| crystal | space group | case | lab value | functional | remark | result |
|---|---|---|---|---|---|---|
| cubic ordered Ta0.5Nb0.5 | Pm-3m | (110) surface plane, thickness t = 7.0 Å | - | PBEsol | - | average distance from each atom to its closest neighbor 2.778 Å; film thickness (nucleus to nucleus) 4.564 Å; separation of the closest pair of atoms 2.746 Å |
| monoclinic zirconium dioxide | - | (001) surface plane, thickness t = 5.2 Å | bulk ZrO2 (monoclinic, P21/c): band gap 5.83 eV (direct) | HSE06@PBE | - | calculated VBM–CBM gap 5.9 eV |
| monoclinic cadmium mercury zinc sulfide (CdHg2ZnS4) | Cm | (010) surface plane, thickness t = 8.2 Å | - | PBE+D4 | doubtful: it includes the strain energy of another functional's geometry | γ_surf 0.4 J m-2 |
| GeS2 | - | sheet | - | PBEsol | - | calculated maximum bandgap in the neighbourhood of the Fermi energy 1.419 eV; calculated electronic gap between occupied and empty levels 1.419 eV |